According to vdW-DF3-opt1, a neutral Rh vacancy (V_Rh) in tetragonal InRh4TiMg2 (space group P4/mmm, tetragonal) (32-atom cell) has a density of states within about 0.4 eV of the Fermi level of 0.316 states/eV per atom.
According to DFT-PBEsol, NbWIr6 (space group P-6m2) has a density of states within about 0.4 eV of the Fermi level of 0.458 states/eV per atom.
According to DFT (r2SCAN), W substituting for Ta (14-fold site) in Ta3Cu2 (space group I4/mmm) (16.7% W) has a lattice constant a of 3.251 Å, a lattice constant c of 14.49 Å, a mean distance from the doped site to its 14 nearest neighbours of 2.946 Å and a change in volume per atom of -1.645 %.
At the DFT-PBEsol level, Ge at the As position (Ge_As) (site 1 of 2) in rhombohedral Ga5N2As2Sb (space group R3m, rhombohedral) (1 in 8) (remark: doubtful: the moment doesn't fit the electron count, so bands are partly filled on this k-mesh) shows a calculated gap between filled and empty levels of 0.000 eV.
At the SevenNet-l3i5 (machine-learned potential) level, RuPdGeSi (space group Pmn21) shows an energy of formation of -0.5 eV/atom.
At the DFT (LDA) level, a sheet of Re2SSe3 (space group P-1) (3 layers) shows an ionization energy of 5.5 eV.
According to hybrid DFT (HSE06), cubic IrTa3 (space group Pm-3n, cubic) has a density of states within about 0.4 eV of the Fermi level of 0.323 states/eV per atom.
According to DFT-PBEsol, Mn2FeAl3 (space group P4/mmm) has a net moment of 0.7 μB/atom.
At the hybrid DFT (HSE06) level, a neutral Ta-on-Al antisite in Ta4Al3 (space group P6/mmm) (28-atom cell) shows a density of states within about 0.4 eV of the Fermi level of 0.526 states/eV per atom.
At the HISS level, a (10-10)-oriented slab of Y3PSe2 (about 14 Å thick ({211} on the underlying cubic axes), with Sc for the outermost Y) shows a density of states within about 0.2 eV of the Fermi level of 0.305 states/eV per atom.
According to hybrid DFT (HSE06), C at the B position (C_B) (site 1 of 2) in orthorhombic Fe2NbTaB2 (space group Amm2, orthorhombic) (1 in 10) has a density of states within about 0.4 eV of the Fermi level of 0.248 states/eV per atom, a spin polarisation near the Fermi level of -8.96 %, a net spin moment of the cell of 23.18 μB and a largest spin moment on one atom of 2.993 μB.
At the DFT (r2SCAN) level, Ti substituting for Sc in ScNi2AsO6 (space group R3) (1 in 4) shows a net spin moment of the cell of 1 μB and a largest spin moment on one atom of 1.627 μB.
According to DFT (r2SCAN), the (001) surface of Ta2Mo2C3 (space group C2/m) (15.6 Å film) has a work function of 3.9 eV.
At the DFT (r2SCAN) level, a neutral Mn vacancy (V_Mn) in rhombohedral Mn3CrMg2S8 (space group R-3m, rhombohedral) (28-atom cell) shows a density of states within about 0.4 eV of the Fermi level of 0.311 states/eV per atom, a spin polarisation near the Fermi level of 76.95 %, a net spin moment of the cell of 23 μB and a largest spin moment on one atom of 3.638 μB.
According to PET-OMAD-S (machine-learned potential), the rhombohedral AlGaPdLa (11-20) surface (space group R3m, rhombohedral) (4.2 Å film) has a surface energy of 1.2 J/m2.
At the HSE12s level, the orthorhombic Ag7Pt3 (110) surface (space group Pmm2, orthorhombic) (4.6 Å film) (remark: doubtful) shows a density of states within about 0.2 eV of the Fermi level of 0.395 states/eV per atom.
According to DFT-PBEsol, a neutral La vacancy in LaHfP2 (space group R-3m) (28-atom cell) has a density of states within about 0.4 eV of the Fermi level of 0.303 states/eV per atom.
At the GAM level, Sb at the Ge position (Sb_Ge) (site 2 of 3) in orthorhombic W2Nb2Ge3Si5 (space group Pmm2, orthorhombic) (1 in 6) shows a substitution energy of 1.2 eV.
According to DFT (r2SCAN), tetragonal Rb2N3I (space group P4/mbm, tetragonal) has a calculated smallest direct gap of 4.672 eV.
At the DFT-PBEsol level, monoclinic VCsAs2S7 (space group C2, monoclinic) shows a density of states within about 0.4 eV of the Fermi level of 0.330 states/eV per atom, a spin polarisation near the Fermi level of 43.90 % and a largest spin moment on one atom of 1.357 μB.
According to DD-RSH-CAM, a neutral O vacancy (V_O) (site 3 of 4) in rhombohedral Hf3Al2Sr3O12 (space group R3, rhombohedral) (40-atom cell) has a calculated widest gap near the Fermi level of 3.890 eV and a calculated gap between filled and empty levels of 3.502 eV.
At the PET-OMat-S (machine-learned potential) level, monoclinic In3NAsSb (space group Cm, monoclinic) (remark: without LO-TO splitting) shows a top optical phonon of 465 cm-1.
At the vdW-DF2 level, neutral Au on the As site (Au_As) in hexagonal AuSrAs (space group P-6m2, hexagonal) (24-atom cell) shows a density of states within about 0.4 eV of the Fermi level of 0.281 states/eV per atom.
According to DFT (r2SCAN), the neutral B interstitial (B_i) in monoclinic SnGaAg4 (space group C2/m, monoclinic) (24-atom cell) has a largest shift of a host atom of 0.272 Å.
At the r²SCAN+SOC level, a neutral Rh vacancy (V_Rh) (site 1 of 2) in tetragonal Al5Rh4Ir (space group P4/mmm, tetragonal) (40-atom cell) shows a density of states within about 0.4 eV of the Fermi level of 0.258 states/eV per atom.
At the DFT (r2SCAN) level, O at the N position (O_N) (site 1 of 2) in triclinic Zr4N3 (space group P-1, triclinic) (1 in 12) shows a substitution energy of -1.5 eV.
At the PET-OMat-S (machine-learned potential) level, monoclinic NiCu3Ca4Si8 (space group C2/m, monoclinic) shows a bulk modulus of 69 GPa.
At the DFT-PBEsol level, tetragonal SnNbTa (space group I4mm, tetragonal) (remark: without LO-TO splitting) shows a top optical phonon of 214 cm-1.
According to DFT (r2SCAN), a (11-20)-oriented slab of Zn4RhIrSi2 (about 8 Å thick) has a density of states within about 0.2 eV of the Fermi level of 0.279 states/eV per atom.
According to DFT (r2SCAN), orthorhombic Ru2LaSb2 (space group Fmmm, orthorhombic) has a volume of 22 Å³/atom.
According to DFT-PBEsol, a neutral C vacancy (Vac_C) in rhombohedral V2CS (space group R-3m, rhombohedral) (28-atom cell, from the pure elements) has a defect formation energy of 2.3 eV.
According to DFT (r2SCAN), Cl substituting for I (site 1 of 2) in KScTl2I6 (space group R3) (1 in 18) has a lattice constant a of 8.441 Å, a lattice constant c of 21.32 Å, a mean distance from the doped site to its nearest neighbour of 2.447 Å and a change in volume per atom of -1.917 %.